## Sc8Ru2ZnCd [I4/mmm]
GGA-PBEsol results
density of states within about 0.4 eV of the Fermi level: 1.107 states/eV per atom
spin polarisation near the Fermi level: 8.10 %
largest spin moment on one atom: 0.170 μB

## Ti6ZnGa [Pm-3], +4.5% biaxial strain in the (001) plane
r2SCAN meta-GGA results
density: 5.114 g/cm³
mean distance to the nearest neighbour: 2.624 Å
shortest distance from Zn to its first shell of neighbours: 2.798 Å
longest distance from Zn to its first shell of neighbours: 2.942 Å
strain normal to the (001) plane: -2.269 %

## Pb2Cd2S3Te [Amm2]
PET-MAD-S 1.6 (machine-learned potential) results
remark: without LO-TO splitting
top optical phonon: 266 cm-1

## zinc-blende gallium mononitride, -1.6% uniaxial strain along [110]
GGA-PBEsol results
hole mass (harmonic mean over directions): 0.375 m_e
energy relative to the unstrained cell: 2.599 meV/atom
uniaxial stress, positive in tension: -4.598 GPa
experiment: unstrained GaN (wurtzite, P63mc): hole mass 0.8 m_e

## Na2Hg2GeSn [P-6m2]
GGA-PBEsol results
calculated band gap: 0.00 eV

## Sn3GeSi8 [Cm], -2.25% uniaxial strain along [001]
PET-OMat-S (machine-learned potential) results
energy relative to the unstrained cell: 3.202 meV/atom
uniaxial stress, positive in tension: -1.745 GPa

## CdI2-type ytterbium diiodide [P-3m1]
rVV10 results
remark: doubtful: two programs disagree under rVV10
hole mass (harmonic mean over directions): 5.350 m_e

## Al6N5As [R3]
GGA-PBEsol results
volume: 12.0 Å³/atom

## Ca5MgTe5S [Cm], +0.75% biaxial strain in the (100) plane
r2SCAN meta-GGA results
volume: 30.4 Å³/atom

## NaCaTiBiO6 [F-43m]
GGA-PBEsol results
volume: 12.7 Å³/atom

## SbIn3Te6 [P2_1/m]
GGA-PBEsol results
volume: 32.4 Å³/atom

## TiV5C4 [P4/m]
SCAN results
density of states within about 0.2 eV of the Fermi level: 0.502 states/eV per atom

## W2CrTe4Se2 [P3m1], no spin
r2SCAN meta-GGA results
density of states within about 0.4 eV of the Fermi level: 0.409 states/eV per atom

## InAl2As3 [Imm2]
GGA-PBEsol results
calculated smallest direct gap: 1.028 eV

## Sr2TeSe2 [I4/mmm], at 4 GPa
GGA-PBEsol results
volume: 27.1 Å³/atom

## UPdSb2 [P4/nmm]
PBEsol+SOC results
density of states within about 0.4 eV of the Fermi level: 1.457 states/eV per atom
largest spin moment on one atom: 1.419 μB
largest orbital moment on one atom, in size: 2.449 μB

## WRuCoAl [Pmmm]
r2SCAN meta-GGA results
bulk modulus: 245 GPa

## TaZrInAl [P4mm]
PET-OMAD-S (machine-learned potential) results
energy of formation: -0.21 eV/atom

## Rh3CuAl4 [P4/mmm]
r2SCAN meta-GGA results
energy of formation: -0.94 eV/atom

## AuNCO [R-3]
DFT-LDA results
remark: doubtful
mean electron mass: 1.52 m_e

## MgCu5S5Se [P3m1]
HSE03 results
calculated band gap: 0.00 eV

## HfV3Pb2C2 [P3m1]
r2SCAN meta-GGA results
volume: 15.2 Å³/atom

## Ac2OH4 [R-3m]
GGA-PBEsol results
hole mass (harmonic mean over directions): 0.580 m_e
shear modulus (Hill average): 33.90 GPa
Young's modulus (Hill average): 89.49 GPa
elastic constant C11: 162.1 GPa
elastic constant C12: 86.10 GPa

## NiWSe4 [P2/c], +0.75% uniaxial strain along [100]
HISS results
calculated band gap: 0.00 eV

## CdMg7S6Se2 [P3m1]
PBEsol+D3(BJ) results
mean electron mass: 0.25 m_e

## cesium hexabromotellurate(IV) (Cs2TeBr6) [Fm-3m], on the lattice of Cs2TeI6
GLLB-SC results
calculated smallest direct gap: 4.116 eV

## MnNi6In [P4/mmm]
SevenNet-l3i5 (machine-learned potential) results
remark: without LO-TO splitting
top optical phonon: 272 cm-1

## Cd2ZnSSe2 [Cmc21]
r2SCAN50 results
calculated smallest direct gap: 4.497 eV

## Pd2Sn3 [P-3m1]
MACE-MPA-0 (machine-learned potential) results
energy of formation: -0.37 eV/atom

## CrPd5Cu2 [I4/mmm]
MACE-MPA-0 (machine-learned potential) results
remark: not the ground state
shear modulus (Hill average): 53.87 GPa
Young's modulus (Hill average): 143.8 GPa
elastic constant C11: 195.2 GPa
elastic constant C12: 105.8 GPa
elastic constant C13: 132.8 GPa
elastic constant C33: 170.0 GPa

## Pb2SeS3 [Fmm2]
GGA-PBEsol results
volume: 23.7 Å³/atom

## TiCoCu [Cmcm]
r2SCAN meta-GGA results
density of states within about 0.2 eV of the Fermi level: 0.390 states/eV per atom